[DFT-r2SCAN] double perovskite Ba2TmNbO6 (remark: has imaginary modes): most imaginary phonon frequency = -39 cm^-1, largest phonon frequency in the Brillouin zone = 811 cm^-1
[DFT-r2SCAN] Ni3Si (space group Pm-3m), at 600 kelvin: cubic anharmonicity of the forces at classical thermal amplitudes as a percentage of the harmonic term = 21, four-phonon percentage of the total scattering rate of heat-carrying phonons = 12, percentage contribution of tunneling to thermal conductivity = 7
[DFT-r2SCAN] MgPdF6 (space group R-3): specific heat capacity at constant volume c_V (T = 298 K) = 0.649 J/(g K)
[DFT-r2SCAN] YScCF2 (space group P3m1) (remark: signs depend on the cell's orientation): e15 = -0.09 C/m², e22 = -0.92 C/m², e31 = -0.28 C/m², e33 = -0.38 C/m²
[r2SCAN+rVV10] GaSiSe (space group R-3m), at 600 kelvin: v_median of heat carriers along the axis of smallest κ = 1.4 km/s, median phonon scattering time for heat-carrying modes in the direction of poorest heat conduction = 52 ps
[DFT-r2SCAN] ordered In0.25Al0.75BO3 (space group R32): ω_LO,max = 1453 cm^-1
[DFT-r2SCAN] ordered Ba0.5Sr1.5Sn (space group Pmc21), at 600 kelvin: lattice thermal conductivity along the a axis = 0.48 W m⁻¹ K⁻¹, κ_L,b = 0.51 W m⁻¹ K⁻¹, c-axis lattice thermal conductivity = 0.47 W m⁻¹ K⁻¹
[r2SCAN + spin-orbit coupling] Y3Ag3SnS8 (space group R-3m), holes (remark: The undoped crystal's own electrons and holes change the coefficient by 10 μV/K or more up to 10¹⁹ per cm³ at 600 K and up to 10²⁰ at 900 K, and the second set's often at heavier doping and lower temperature too. Those values, of which some even have their sign reversed, hang on the gap, and on giving electrons and holes the same relaxation time. r2SCAN usually makes a gap too narrow. HSE06 gives these bands a gap of 1.05 eV): maximum S²σ/τ at 300 K = 19 ×10¹⁰ W/(m K² s), maximum S²σ/τ at 600 K = 39 ×10¹⁰ W/(m K² s), maximum S²σ/τ at 900 K = 60 ×10¹⁰ W/(m K² s)